First-principles data

According to r2SCAN meta-GGA, Sn2MgCa2Li2Te6 [R3m] has a formation energy per atom of -1.08 eV atom⁻¹.
At the DFT (PBEsol) level, Zr5CTe3 [Cmmm] shows a formation energy per atom of -0.75 eV atom⁻¹.
At the r2SCAN meta-GGA level, β-NaFeO2-type MgSiN2 shows a formation energy per atom of -1.37 eV atom⁻¹.
According to r2SCAN meta-GGA, ordered MoGe0.5Si1.5 [P4mm] has a formation energy per atom of -0.36 eV atom⁻¹.
According to r2SCAN meta-GGA, SnGa5TlTa22C16 [P3m1] has a formation energy per atom of -0.60 eV atom⁻¹.
At the r2SCAN+rVV10 level, CuBe2GaTe4 [I-42m] shows a formation energy per atom of -0.37 eV atom⁻¹.
At the r2SCAN meta-GGA level, Sc3ZrP4 [Pm-3m] shows a formation energy per atom of -1.68 eV atom⁻¹.
According to DFT (PBEsol), Rb2BeSiTe2Se2 [C2/c] has a formation energy per atom of -0.74 eV atom⁻¹.
According to r2SCAN meta-GGA, GaScPr2O6 [P21/c] has a formation energy per atom of -3.33 eV atom⁻¹.
At the r2SCAN meta-GGA level, Os12P24H [Pm] (spin-paired calculation) shows a formation energy per atom of -0.55 eV atom⁻¹.
According to r2SCAN+rVV10, VGdAs30Te16Se32 [Cm] has a formation energy per atom of -0.17 eV atom⁻¹.
According to r2SCAN meta-GGA, LaI2Cl [I4/m] has a formation energy per atom of -2.11 eV atom⁻¹.